* Mn3Ta2O8(101) slab [I41/a]: r2SCAN (remark: may be polar) specific surface energy 1.2 J m-2